First-principles data

Q: What does DFT-LDA give for TaVO₅ (Pmn2₁, #31) (same cell size and shape as TaNbO₅)?
A: The conduction-band effective mass is 4.39 m_e.

Task: estimate the GFN1-xTB (tight binding) result for WMo₃Se₈ (Imm2, #44) (+0.8% (010) biaxial strain).
Answer: conduction-band effective mass 0.90 m_e

Task: estimate the GFN1-xTB (tight binding) result for ZrTi₃O₈ (Cmmm, #65) (+3% shear, axes [100] and [010]) (remark: doubtful).
Answer: conduction-band effective mass 1.61 m_e

Task: estimate the PW91 result for zirconium dioxide (ZrO₂) (P4₂/nmc, #137) (uniaxially strained by -0.5% along [001]).
Answer: conduction-band effective mass 0.76 m_e

Q: What does GGA-PBE give for BaSrZrTiO6 (Pmmm)?
A: The conduction-band effective mass is 0.63 m_e.

Q: What does r²SCAN give for LuAl₃O₆ (R3, #146)?
A: The conduction-band effective mass is 0.40 m_e.

Task: estimate the GGA-PBEsol result for CsKTeCl₆ (F4̄3m, #216) (uniaxially strained by -2% along [110]) (remark: doubtful).
Answer: conduction-band effective mass 0.65 m_e

Task: estimate the GGA-PBEsol result for silver diphosphide (AgP₂) (P2₁/c, #14) (-2% (001) biaxial strain) (remark: doubtful).
Answer: conduction-band effective mass 0.44 m_e

Task: estimate the GGA-PBEsol result for NaNbS₂ (P6₃/mmc, #194) (+1.5% (101̄0) biaxial strain) (remark: doubtful).
Answer: conduction-band effective mass 0.56 m_e

Task: estimate the AM05 result for Ba2ZrSnO6 (P4/mmm).
Answer: conduction-band effective mass 0.38 m_e

Q: What does PBE+D3 give for Li2CdZnP2 (R3m) (-3% uniaxial strain along [1-100])?
A: The conduction-band effective mass is 0.10 m_e.

Q: What does DFT-LDA give for GaAlO₃ (R3c, #161)?
A: The conduction-band effective mass is 0.32 m_e.